Calculated properties

LDA on r²SCAN+rVV10 geometries gives a Pca2_1 ZrO2 (100) slab in vacuum (6 cation layers) (polar axis c, 1×2 cell, bare, doped with 1 Al for Zr and 1 F for O per 51 Å² cell, dopants in the middle layers) (remark: not checked against measurements; the doped film is only metastable) an E_sol(Al) per Al, corundum and HF absorbed, monoclinic ZrO2 and H2O expelled of 0.021 eV per Al and a magnitude of the change in the vacuum-level step ΔE_vac due to doping of 0.05 eV.